DFT results

r2SCAN meta-GGA run on cubic Cu1 In1 Zr1 [F-43m] finished: second-order elastic constant C11 = 204 GPa, second-order elastic constant C12 = 62.7 GPa, second-order elastic constant C44 = 59.7 GPa
r²SCAN+rVV10 run on monoclinic Ag1 Sb1 Se3 Sr1 [P2_1/m] finished: second-order elastic constant C11 = 50.0 GPa, second-order elastic constant C12 = 31.0 GPa, second-order elastic constant C13 = 33.0 GPa, second-order elastic constant C22 = 91.3 GPa, second-order elastic constant C23 = 30.2 GPa, second-order elastic constant C33 = 81.5 GPa
r2SCAN meta-GGA run on trigonal Cs1 K2 O8 P2 Yb1 [P-3m1] finished: second-order elastic constant C11 = 148 GPa, second-order elastic constant C12 = 41.0 GPa, second-order elastic constant C13 = 43.8 GPa, second-order elastic constant C33 = 61.9 GPa, second-order elastic constant C44 = 34.5 GPa, second-order elastic constant C14 = -11.4 GPa
r2SCAN meta-GGA run on monoclinic Mg3 Ru2 Y2 [C2/m] finished: second-order elastic constant C44 = 26.9 GPa, second-order elastic constant C55 = 28.0 GPa, second-order elastic constant C66 = 33.0 GPa, second-order elastic constant C15 = -1.9 GPa, second-order elastic constant C25 = -0.7 GPa, second-order elastic constant C35 = -10.3 GPa
r2SCAN meta-GGA run on La3RuPd [P-1] finished: second-order elastic constant C11 = 48.1 GPa, second-order elastic constant C12 = 32.4 GPa, second-order elastic constant C13 = 33.8 GPa, second-order elastic constant C22 = 65.8 GPa, second-order elastic constant C23 = 33.1 GPa, second-order elastic constant C33 = 92.8 GPa
r2SCAN meta-GGA run on tetragonal Ga1 Ni5 S1 [P4/mmm] finished: second-order elastic constant C11 = 277 GPa, second-order elastic constant C12 = 162 GPa, second-order elastic constant C13 = 152 GPa, second-order elastic constant C33 = 264 GPa, second-order elastic constant C44 = 83.8 GPa, second-order elastic constant C66 = 91.7 GPa
r2SCAN meta-GGA run on orthorhombic S4 Sc2 Y1 [Cmcm] finished: second-order elastic constant C11 = 178 GPa, second-order elastic constant C12 = 59.3 GPa, second-order elastic constant C13 = 52.1 GPa, second-order elastic constant C22 = 136 GPa, second-order elastic constant C23 = 61.4 GPa, second-order elastic constant C33 = 142 GPa
r²SCAN+U run on ZnVP2O7 [P21/c] finished: second-order elastic constant C46 = -18.5 GPa
r²SCAN+U run on monoclinic Fe2 Ni1 O8 P2 [P2_1/c] finished: second-order elastic constant C46 = -14.4 GPa
r²SCAN+rVV10 run on tetragonal Cl1 Pr1 Te1 [P4/nmm] finished: second-order elastic constant C11 = 98.7 GPa, second-order elastic constant C12 = 52.1 GPa, second-order elastic constant C13 = 42.8 GPa, second-order elastic constant C33 = 118 GPa, second-order elastic constant C44 = 30.7 GPa, second-order elastic constant C66 = 49.3 GPa
r2SCAN meta-GGA run on orthorhombic Ba1 In1 Sn4 [Immm] finished: second-order elastic constant C44 = 21.9 GPa, second-order elastic constant C55 = 21.7 GPa, second-order elastic constant C66 = 23.4 GPa
r²SCAN+rVV10 run on tetragonal Ba2 Bi2 Ca2 S1 [I4/mmm] finished: second-order elastic constant C11 = 87.7 GPa, second-order elastic constant C12 = 14.6 GPa, second-order elastic constant C13 = 11.3 GPa, second-order elastic constant C33 = 79.7 GPa, second-order elastic constant C44 = 16.3 GPa, second-order elastic constant C66 = 26.5 GPa